Calculated properties

| compound | space group | theory | result |
|---|---|---|---|
| KNb2Cl11 | P-1, no. 2 | r2SCAN + spin-orbit coupling | valence spin splitting 0.00 meV; valence spin splitting coefficient α 0.00 eV Å; conduction spin splitting 0.00 meV; conduction spin splitting coefficient α 0.00 eV Å |
| Cs2CaZn2O4 | C2/m | r2SCAN + spin-orbit coupling | valence spin splitting 0.00 meV; valence spin splitting coefficient α 0.00 eV Å; conduction spin splitting 0.00 meV; conduction spin splitting coefficient α 0.00 eV Å |
| C18H13BrN2O2 | Pc | r2SCAN + spin-orbit coupling | valence spin splitting 0.00 meV; conduction spin splitting 0.00 meV |
| Cs3AcNb2O8 | P-3m1, no. 164 | r2SCAN + spin-orbit coupling | valence spin splitting 0.00 meV; valence spin splitting coefficient α 0.00 eV Å; conduction spin splitting 0.00 meV; conduction spin splitting coefficient α 0.00 eV Å |
| AgBi2InS5 | Cmc21 | r2SCAN + spin-orbit coupling | valence spin splitting 0.00 meV; conduction spin splitting 130 meV; conduction spin splitting coefficient α 0.85 eV Å |
| Ba3Ca3As2P4 | P-62m, no. 189 | r2SCAN + spin-orbit coupling | valence spin splitting 0.00 meV; valence spin splitting coefficient α 0.05 eV Å; conduction spin splitting 0.00 meV |
| C11H15N3OS | P-1, no. 2 | r2SCAN + spin-orbit coupling | valence spin splitting 0.00 meV; valence spin splitting coefficient α 0.00 eV Å; conduction spin splitting 0.00 meV; conduction spin splitting coefficient α 0.00 eV Å |
| C10H13Br2N | Fdd2, no. 43 | r2SCAN + spin-orbit coupling | valence spin splitting 0.00 meV; conduction spin splitting 3 meV |
| K2TiTeS2 | Cmcm, no. 63 | r2SCAN + spin-orbit coupling | valence spin splitting 0.00 meV; valence spin splitting coefficient α 0.00 eV Å; conduction spin splitting 0.00 meV; conduction spin splitting coefficient α 0.00 eV Å |
| Rb3PaS8 | I-42m | r2SCAN + spin-orbit coupling | valence spin splitting 0.00 meV; conduction spin splitting 12 meV; conduction spin splitting coefficient α 0.06 eV Å |
| P2TeS6 | R3 | r2SCAN + spin-orbit coupling | valence spin splitting 7 meV; conduction spin splitting 280 meV |
| NaSn2Cl5 | Pnnm, no. 58 | r2SCAN + spin-orbit coupling | valence spin splitting 0.00 meV; valence spin splitting coefficient α 0.00 eV Å; conduction spin splitting 0.00 meV; conduction spin splitting coefficient α 0.00 eV Å |